DFT results

Crystal	Space group	Case	Theory	Result
InAuS<sub>2</sub>	P4<sub>2</sub>/m	+1% biaxial strain in the (001) plane, other dimensions held	r2SCANh	computed minimum direct band gap 4.115 eV
Ni<sub>5</sub>Co	P2/m	+1% biaxial strain in the (100) plane	DFT (PBEsol)	mean atomic volume 10.5 Å3/atom